Calculated properties

1. NaAuGe (space group Imm2): r2SCAN phonon-limited resistivity at room temperature along the most conductive direction (r2SCAN) 12.44 μΩ·cm
2. Sc4SiSe3 (space group I4/mmm): isotropic Eliashberg theory in r2SCAN superconducting transition temperature from isotropic Eliashberg theory 0.0 K
3. CuIn2PSe2 (space group I-4m2): r2SCAN with independent particles and HSE06's gap variation of the optical absorption onset with polarisation 0.05 eV, high-frequency dielectric constant ε_∞ in the independent-particle approximation 8.68, photovoltaic efficiency limit for an absorber thickness of 500 nm 29.9 %, α(589 nm) 7.11 per μm
4. ordered Cd0.75Zn0.25S (space group P-43m): strained cells' stresses (r2SCAN+rVV10) P-wave modulus M as provided to AMSET 93 GPa